Calculated properties

formula & method & remark & rate per path of hopping along the step's foot (25 °C) [s⁻¹] & rate per path of hopping along the step's foot (100 °C) [s⁻¹] & rate per path of hopping along the step's foot (250 °C) [s⁻¹] & rate per path of hopping along the step's foot (400 °C) [s⁻¹] \\
\hline
a single Mo adatom at a B step (with a triangular microfacet) of Rh(111) & transition-state theory on RPBE with PBEsol's prefactor & the same calculation in r2SCAN+rVV10 missed its lab check on barriers; the adatom is metastable, as it's lower once it enters or rearranges the surface & 39000 & 1.3e+06 & 7.3e+07 & 6.8e+08 \\
single Cu adatom at an A step (with a square microfacet) of Co(0001) & transition-state theory on RPBE & the same calculation in r2SCAN+rVV10 missed its lab check on barriers & 1.3e+08 & 1e+09 & 1e+10 & 3.8e+10 \\
adsorbed Ag monomer at a type-B step (triangular microfacet) on Cu(111) & transition-state theory on PBEsol with r2SCAN+rVV10's prefactor & the same calculation in r2SCAN+rVV10 missed its lab check on barriers & 7.5e+06 & 8.9e+07 & 1.5e+09 & 7.1e+09 \\
isolated Ir adatom at an Ge-alloyed B-type step edge on Ir(111) (Ge in alternate edge sites) & transition-state theory on r2SCAN+rVV10 & this method missed its lab check on barriers; the adatom is metastable, as it's lower once it enters or rearranges the surface; the added element's arrangement is assumed & 6.9e-06 & 0.024 & 250 & 44000 \\